rev-vdW-DF2 run on cyclo[CH(CH3)CH2CH2CH2CH2]/HfSi(210) (Si termination, b < c < a) finished: d_max(C-C) within the adsorbate = 1.55 angstrom